DFT results

1. CsRbMgFeH6 (P3m1): r2SCAN meta-GGA elastic stiffness c33 114.6 GPa, elastic stiffness c44 7.64 GPa, Poisson's ratio from the Hill-averaged bulk and shear moduli 0.251, v_L (polycrystal) 3.590 km/s, S-wave velocity of the polycrystalline material 2.070 km/s, Debye temperature derived from elastic moduli 273.1 K
2. Cs2LuScTe4 (R-3m): r2SCAN meta-GGA elastic stiffness c33 61.06 GPa, elastic stiffness c44 20.21 GPa, Poisson's ratio from the Hill-averaged bulk and shear moduli 0.249, v_L (polycrystal) 3.172 km/s, S-wave velocity of the polycrystalline material 1.834 km/s, Debye temperature derived from elastic moduli 181.3 K